Simulation summary

crystal  symmetry  system  functional  remark  result
HPt₁₀Sr₂  Cmm2, #35  -  r2SCAN  -  atomic volume 17.6 A^3/atom
GeSe₃Si  P2₁/c, #14  -  HSE06  -  calculated minimum vertical gap between the valence and conduction bands 2.31 eV; calculated band gap with SOC 2.23 eV
Ti4AlSi7  I-4m2  -  r2SCAN  -  total magnetic moment per atom 0.00 μB per atom
CuMnS₄Ti  Imma, #74  (001) surface plane  RPBE  -  N adsorption energy (RPBE) 1.33 eV
VO(SO4)  P4/nmm  -  HSE06  -  calculated electronic band gap 3.66 eV
AsBr₄K  C2/c, #15  -  HSE06  -  calculated electronic band gap 3.55 eV
CrO₃V  R3c, #161  -  r2SCAN+U+rVV10  -  G-modulus 106 GPa; elastic modulus (E) 276 GPa
GaNb₅Sn₂  I4/mcm, #140  (110) surface plane  r2SCAN+rVV10  -  surface energy 2.18 J m⁻²
O₂₈Si₈Ti₇V  C2, #5  -  r2SCAN+U  the magnetic order is undecided  largest local moment 1.57 μB; μ0M 0.00 T; lowest energy among non-FM spin configurations, referenced to FM -8 meV per magnetic atom
Ba₃GaZn₂  C2/c, #15  (131) surface plane  PBEsol  -  work function Φ 2.72 eV
GePPr₂  Cmcm, #63  -  HSE06  -  formation energy -1.35 eV per atom
Cu₈Ga₇NiO₁₆  P1, #1  -  r2SCAN  -  atomic volume 11.7 A^3/atom
double perovskite Ba₂O₆SbY  Fm3̄m, #225  ion: Cu, by: interstitial, directions: 1  a search for hops corrected in HSE06 (with a learned potential, which alone relaxed some or all structures)  -  HSE06 migration barrier of interstitial Cu along the lowest-energy path 1.337 eV
Hf₃HgPd₁₂  P4/mmm, #123  -  r2SCAN  -  total magnetic moment per atom 0.00 μB per atom
Cu₁₁Er₂Ga₆  R3̄m, #166  -  r2SCAN  -  ρ 8.97 g/cm^3; signed distance to the hull of all other phases (positive above) 25 meV/atom; density of states at the Fermi energy 0.35 per eV per atom
HHf₂Sb₂  P4̄m2, #115  -  r2SCAN  -  total magnetic moment per atom 0.00 μB per atom